First-principles data

LaPt4Ni (P6/mmm) by LAK => theoretical band gap E<sub>g</sub> 0.00 eV
BeB2C2 (Pmmn), Al substituting for B (site 3 of 3), 1 in 16 by DFT-HSE06 (remark: doubtful: it includes the strain energy of another functional's geometry) => ΔE<sub>sub</sub> 3.95 eV